DFT results

HfZr2TiO8 (No. 82), Sb_{Ti} defect, substitution level 1/4 | DFT-r2SCAN | energy of substitution: 7.03 eV
(100) In3PAs2 surface (No. 44), t_film = 8.5 Å | DFT-HSE06 | valence band maximum below the vacuum level: 5.39 eV
K4Li2AsP (No. 38) | DFT (LDA) | ΔHf: -0.47 eV atom⁻¹
(010) WGeSi surface (No. 8), t_film = 6.9 Å | DFT-PBEsol | electron work function: 4.42 eV
(100) SrAl4 surface (No. 139), t_film = 6.6 Å | r2SCAN+D4 | mean density of states in a window of roughly ±0.2 eV centred on EF: 0.523 states/eV per atom
HgZn3S4 (Cm) | SevenNet-0 (machine-learned potential) | volume per atom: 21.8 Å3/atom
zinc-blende AlP (F-43m), (110) surface, 9.7 Å film | DFT-r2SCAN | E_vac − E_CBM: 4.56 eV
ordered WS0.5Se1.5 (No. 156), neutral v_{Se} defect (site 3 of 3), simulation box of 24 atoms | GFN1-xTB (tight binding) | calculated energy of the lowest unoccupied state relative to the highest occupied state: 0.148 eV
InTe (R3m), sheet, 3 layers | PBEsol+D3(BJ) (remark: doubtful) | valence band maximum below the vacuum level: 4.84 eV
α-PbO (P4/nmm), sheet, 4 layers | DFT (LDA) | cleavage energy: 0.33 J m-2
ordered In1.5Al0.5O3 (No. 146) | DFT-PBEsol (remark: doubtful) | orientationally averaged effective hole mass (harmonic average): 2.633 m_0
In4P2AsSb (No. 38), neutral In_{Sb} defect, simulation box of 32 atoms | r2SCAN+D4 (remark: doubtful) | total spin moment per cell: 0.444 Bohr magnetons | highest spin moment of any atom: 0.041 Bohr magnetons